* monoclinic La4InGe (P21/m): HSE06 hybrid DFT mean density of states in a window of roughly ±0.4 eV centred on E_F 0.822 states/eV per atom